- orthorhombic AlInN$_2$ (Cmmm): HSE06 energy of mixing from AlN and InN in the P42/mnm structure 46.66 meV/atom
- orthorhombic AlIn$_3$N$_4$ (Amm2): HSE06 energy of mixing from AlN and InN in the P42/mnm structure 64.20 meV/atom